AlB2-type tantalum diboride, ε_[11-20] = -1.2%, uniaxial; PET-MAD-S 1.6 (machine-learned potential); strain energy per atom: 1.879 meV atom⁻¹; longitudinal stress in uniaxial tension (+) or compression (−): -5.422 GPa
α-lithium aluminate, ε_biax = +0.8% in the (11-20) plane; MACE-MPA-0 (machine-learned potential); strain energy per atom: 1.164 meV atom⁻¹; average of the two in-plane principal stresses (tension taken as positive): 2.760 GPa
w-indium nitride, (0001) biaxial strain, ε∥ = -2.4%, ε⊥ = 0; PET-OMat-S (machine-learned potential); strain energy per atom: 17.77 meV atom⁻¹; average of the two in-plane principal stresses (tension taken as positive): -7.739 GPa
TiSiC2 in P3m1, trigonal, ε = +2% along [1-100], all other strain components zero; DFT (PBEsol); strain energy per atom: 4.643 meV atom⁻¹; longitudinal stress in uniaxial tension (+) or compression (−): 6.701 GPa